Calculated properties

Calculations on Ge₄S₅ (space group I4/m, no. 87) with r2SCAN+rVV10 yield a calculated energy gap of 0.00 eV.

Calculations on Ni₂₁Mg₁₆O₄₀ (space group C2/m, no. 12) (temperature: 300) with r2SCAN+U yield a four-phonon contribution to the total scattering rate of heat-carrying phonons at 300 K (BTE, r2SCAN+U) of 2.8 % and a thermal-conductivity-weighted median phonon mean free path Λ50 at 300 K (Boltzmann transport, r2SCAN with Hubbard U) of 123.1 nm.